Calculated properties

the aqueous equilibrium C6H5NO2 ⇌ C6H4NO2⁻ + H⁺, ligand, in any protonation state: picolinate; ωB97M-V/SMD//B3LYP-D4 with no outer waters and a literature proton hydration energy (remark: this method missed its lab check; the method's mean absolute error on like measurements is 3.0 log units); pK_a at 25 °C 5.9; standard reaction Gibbs energy at 25 °C 33.4 kJ/mol
loss of H⁺ from the C4H8NO4⁺ cation to give neutral C4H7NO4 in water, ligand, in any protonation state: iminodiacetate; r2SCAN-D4/SMD//B3LYP-D4 with no outer waters and a literature proton hydration energy (remark: the same calculation in ωB97M-V/SMD missed its lab check; the method's mean absolute error on like measurements is 3.4 log units); pK_a at 25 °C 0.9
ionization equilibrium [SnCl(H2O)3]⁺ ⇌ H⁺ + [SnCl(OH)(H2O)2] in aqueous media; PBE0-D3(BJ)/SMD//B3LYP-D4 with no outer waters and a literature proton hydration energy (remark: the same calculation in ωB97M-V/SMD missed its lab check; the method's mean absolute error on like measurements is 4.1 log units); pK_a at 25 °C 4.0
the aqueous equilibrium [WO3(H3SiO4)]⁻ + H2O ⇌ [WO3(H2SiO4)(H2O)]²⁻ + H⁺, ligand, in any protonation state: silicate; PBE0-D3(BJ)/SMD//B3LYP-D4 with 12 explicit outer waters (remark: the same calculation in ωB97M-V/SMD missed its lab check; the method's mean absolute error on like measurements is 2.2 log units); pK_a at 25 °C 16.2
aqueous equilibrium HP2O7³⁻ ⇌ P2O7⁴⁻ + H⁺, ligand, in any protonation state: pyrophosphate; ωB97M-V/C-PCM//B3LYP-D4 with no outer waters and a literature proton hydration energy (remark: the same calculation in ωB97M-V/SMD missed its lab check); pK_a at 25 °C 20.9
the aqueous equilibrium [Ga(H2O)6]³⁺ ⇌ [Ga(OH)(H2O)5]²⁺ + H⁺; r2SCAN-D4/SMD//B3LYP-D4 with 12 explicit outer waters (remark: the same calculation in ωB97M-V/SMD missed its lab check; the method's mean absolute error on like measurements is 2.6 log units; a structure keeps a stray imaginary mode); pK_a at 25 °C 0.0
aqueous equilibrium [Fe(C2H7O7P2)(H2O)4]²⁺ + H2O ⇌ [Fe(C2H6O7P2)(H2O)5]⁺ + H⁺, ligand, in any protonation state: 1-hydroxyethane-1,1-diphosphonate; PBE0-D3(BJ)/SMD//B3LYP-D4 with 12 explicit outer waters (remark: the same calculation in ωB97M-V/SMD missed its lab check; the method's mean absolute error on like measurements is 2.2 log units); pK_a at 25 °C 1.8
acid dissociation [Ti(C4H4O6)(OH)2(H2O)2] ⇌ [Ti(C4H3O6)(OH)2(H2O)]⁻ + H2O + H⁺ in aqueous solution, ligand, in any protonation state: L-tartrate; PBE0-D3(BJ)/SMD//B3LYP-D4 with 12 explicit outer waters (remark: the same calculation in ωB97M-V/SMD missed its lab check; the method's mean absolute error on like measurements is 2.2 log units); pK_a at 25 °C -0.4